Simulation summary

crystal	space group	case	theory	remark	ΔHf [eV/atom]
monoclinic SbGaTe3	P2_1/m, #11	isolated sheet, 1 layer	DFT (LDA)	doubtful: it includes the strain energy of another functional's geometry	-0.09
Mo5Sn	Cmmm	-	SCAN	doubtful: it includes the strain energy of another functional's geometry	0.16
CaGa4O7	C2/c	-	r²SCAN+D3(BJ)-ATM	-	-2.33
cubic BaNiSb	P2_13, #198	-	DFT-PBEsol	-	-0.63
tetragonal WSi2C3	I-4m2, #119	-	DFT (LDA)	doubtful: it includes the strain energy of another functional's geometry	0.27
tetragonal TiMo5N6	I4/mmm, #139	-	MACE-MPA-0 (machine-learned potential)	-	-0.33
BaZn2AlGe	I4mm	-	DFT (LDA)	doubtful: it includes the strain energy of another functional's geometry	-0.34
orthorhombic NbPtGe	Pnma, #62	-	r²SCAN+SOC	doubtful: it includes the strain energy of another functional's geometry	-0.57